We ran GAM on the Ga<sub>Zn</sub> defect in hexagonal Mg<sub>3</sub>Pt<sub>3</sub>Zn<sub>2</sub> (space group P6<sub>3</sub>/mcm) (1-in-8 replacement) and found that its D(E) averaged from about 0.4 eV below to about 0.4 eV above E<sub>F</sub> is 0.389 states/eV per atom.
We ran PBEsol+D3 on the (11-20) surface plane of rhombohedral CsBrF<sub>6</sub> (space group R-3m) (8.6 Å thick) and found that its computed minimum direct band gap is 3.329 eV.
We ran vdW-DF3-opt2 on a two-dimensional structure of trigonal TiSnPtSe<sub>6</sub> (space group P312) (number of layers: 1) and found that its ionization potential (IP) is 5.81 eV.
When the Sn<sub>Pb</sub> defect in monoclinic SrPb<sub>2</sub>Te<sub>3</sub> (space group C2/m) (1-in-10 replacement) is calculated with DFT (PBEsol), the energy of substitution is 0.24 eV.
When the V<sub>Sn</sub> (q = 0) defect (5-fold site) in tetragonal Ba<sub>2</sub>Mg<sub>4</sub>Sn<sub>3</sub>Ge (space group P-4m2) (relative to the pure elements, supercell of 30 atoms) is calculated with r2SCAN meta-GGA, the ΔE<sub>f</sub> is 2.02 eV.
We ran WC on the (11-20) surface plane of rhombohedral Zr<sub>2</sub>Ti<sub>2</sub>CN<sub>3</sub> (space group R3m) (6.3 Å thick) and found that its D(E) averaged from about 0.2 eV below to about 0.2 eV above E<sub>F</sub> is 0.419 states/eV per atom.
We ran rev-vdW-DF2 on the Si<sub>Te</sub> defect in rhombohedral Sb<sub>2</sub>Se<sub>2</sub>Te (space group R-3m) (1-in-7 replacement) and found that its computed max. energy gap near E<sub>F</sub> is 0.254 eV and its computed highest occupied to lowest unoccupied eigenvalue gap is 0.000 eV.
When the (100) surface plane of orthorhombic In<sub>4</sub>PAs<sub>3</sub> (space group Pmn2<sub>1</sub>) (8.5 Å thick) is calculated with PBEsol+D3, the ionization potential (IP) is 4.99 eV.
We ran HSE06 hybrid DFT on the (11-20) surface plane of rhombohedral LiMgH<sub>3</sub> (space group R-3) (5.0 Å thick) and found that its computed minimum direct band gap is 3.979 eV.
We ran vdW-DF-cx on the (010) surface of Ru2CoNiGe4 (space group Cm) (3.7 Å film) and found that its D(E) averaged from about 0.2 eV below to about 0.2 eV above E<sub>F</sub> is 1.011 states/eV per atom.
When a neutral F interstitial in Rb2OsF6 (space group P-3m1) (27-atom cell) is calculated with r2SCAN meta-GGA, the spin polarization P close to the Fermi level is -97.26 %, the net spin magnetic moment per cell is 5 Bohr magnetons and the maximum spin magnetic moment on a single atom is 1.222 Bohr magnetons.
When the (100) surface of ZrPt7Ge2 (space group I4/mmm) (6.0 Å film) is calculated with HSE06 hybrid DFT, the E<sub>vac</sub> − E<sub>F</sub> is 4.93 eV.
We ran HSE06 hybrid DFT on the Mn<sub>Co</sub> defect in tetragonal Fe<sub>9</sub>Co<sub>2</sub>Pt (space group P4/mmm) (1-in-4 replacement) and found that its D(E) averaged from about 0.4 eV below to about 0.4 eV above E<sub>F</sub> is 0.328 states/eV per atom, its spin polarization P close to the Fermi level is -40.17 %, its net spin magnetic moment per cell is 62.66 Bohr magnetons and its maximum spin magnetic moment on a single atom is 3.600 Bohr magnetons.
When the (100) surface of SrCo2Ga5 (space group Immm) (5.9 Å film) is calculated with HSE06 hybrid DFT, the computed E<sub>g</sub> is 0.00 eV.
When tetragonal TaTiW<sub>2</sub>Mo<sub>2</sub> (space group I4/mmm) is calculated with EAM (force field), the isotropic aggregate V<sub>S</sub> is 2.795 km/s and the Debye temperature from elastic constants is 366.0 K.
When cubic TiFeCoSn (space group F-43m) is calculated with r2SCAN+rVV10 (remark: doubtful), the mean atomic volume is 13.8 Å3/atom.
We ran DFT (PBEsol) on the (010) surface plane of orthorhombic InGaAs<sub>2</sub> (space group Pmc2<sub>1</sub>) (14.4 Å thick) and found that its specific surface energy is 0.53 J m-2.
We ran r2SCAN+D3(BJ) on P substituting for Se (site 3 of 3) in ZrSn2Se6 (space group P-3m1) (1 in 24) and found that its maximum spin magnetic moment on a single atom is 0.273 Bohr magnetons.
We ran optPBE-vdW on a neutral O interstitial in Zr4TaNb3N8 (space group Amm2) (32-atom cell) and found that its D(E) averaged from about 0.4 eV below to about 0.4 eV above E<sub>F</sub> is 0.354 states/eV per atom.
When Fe substituting for Mo in MgMoIr2 (space group P4/mmm) (1 in 8) is calculated with r2SCAN meta-GGA, the energy of substitution is 0.73 eV.
When the (110) surface plane of tetragonal Rh<sub>5</sub>Cu (space group P4/mmm) (5.7 Å thick) is calculated with r2SCAN meta-GGA, the average distance from each atom to its closest neighbor is 2.592 Å, the separation of the film's two opposite outermost atomic planes is 3.707 Å and the shortest interatomic distance d<sub>min</sub> is 2.552 Å.
When the Sb<sub>Si</sub> defect (site 5 of 7) in rhombohedral GeSi<sub>15</sub> (space group R3) (1-in-30 replacement) is calculated with HISS+SOC, the D(E) averaged from about 0.4 eV below to about 0.4 eV above E<sub>F</sub> is 0.151 states/eV per atom.
Measurements on bulk CuTa2O6 (phase not stated) find a band gap of 2.4 eV. We ran HSE06 hybrid DFT on the (100) surface plane of triclinic CuTa<sub>2</sub>O<sub>6</sub> (space group P-1) (14.6 Å thick) (remark: not the ground state) and found that its computed E<sub>g</sub> is 3.35 eV.
When orthorhombic YMoN<sub>3</sub> (space group Cmcm) is calculated with PET-OMAD-S (machine-learned potential), the VRH shear modulus G is 75.44 GPa, the aggregate Young's modulus Y (VRH) is 194.3 GPa and the ν<sub>H</sub> is 0.288.